Computed values

CsLi2(NH2)3 in Cmcm
functional: r2SCAN+rVV10 (on a learned potential's structures, which DFT didn't relax again where its forces were small, with any size correction from that potential's own relaxations)
3D Li vacancy migration barrier: 0.90 eV